DFT results

## SeO2 (selenium(IV) oxide) (No. 26), +3% uniaxial strain along [010], other dimensions held
rVV10 results
strain energy per atom: 1.605 meV atom⁻¹
uniaxial stress (+ tensile, − compressive): 1.115 GPa

## tetragonal silicon(IV) sulfide, -1.6% biaxial strain in the (001) plane
MS-PBEl results
strain energy per atom: 1.199 meV atom⁻¹
half-trace of the in-plane stress tensor (compression negative): -0.452 GPa